Crystal; Symmetry; System; Functional; Result
Sc2S2Te; Immm; -; PET-OMat-S (machine-learned potential); min. optical phonon freq. at Γ (imag. as negative) 36.30 cm⁻¹
Sc3In2N5; Immm; +3% biaxial strain in the (100) plane, other dimensions held; PBEsol; min. optical phonon freq. at Γ (imag. as negative) 95.87 cm⁻¹
Sc4Sb2GeP; P-3m1; -; PBEsol; min. optical phonon freq. at Γ (imag. as negative) 75.58 cm⁻¹
intermetallic Mn3Co4Pt3; P3m1; -; MACE-MPA-0 (machine-learned potential); min. optical phonon freq. at Γ (imag. as negative) 29.71 cm⁻¹
CaTl2Se2O8; R-3m; -; HISS+SOC; min. optical phonon freq. at Γ (imag. as negative) -36.29 cm⁻¹
intermetallic Rh7Ag; Fm-3m; -; PET-OMat-S (machine-learned potential); min. optical phonon freq. at Γ (imag. as negative) 95.62 cm⁻¹
ordered HgS0.125Se0.875; P3m1; -; Stillinger-Weber (force field); min. optical phonon freq. at Γ (imag. as negative) 17.01 cm⁻¹
Nb3W2; I4/mmm; -; PBEsol; min. optical phonon freq. at Γ (imag. as negative) 86.73 cm⁻¹
Ta4Mo3; I4mm; -; EAM (force field); min. optical phonon freq. at Γ (imag. as negative) 68.35 cm⁻¹
LiBa4Ta3O12; Im-3m; -; PBEsol; "min. optical phonon freq. at Γ (imag. as negative) -50.81 cm⁻¹; average high-frequency dielectric constant 4.967; energy at which optical absorption first reaches 10 per micrometre 3.303 eV; 589 nm reflectivity 17.59 %; index of refraction n for 589 nm light 2.445; k at 589 nm 0.000"
Zr2MnIr2NiAl2; P-4m2; -; PET-OMat-S (machine-learned potential); min. optical phonon freq. at Γ (imag. as negative) 93.67 cm⁻¹
BaSrLi2S2F2; P4mm; -; SevenNet-0 (machine-learned potential); min. optical phonon freq. at Γ (imag. as negative) 77.96 cm⁻¹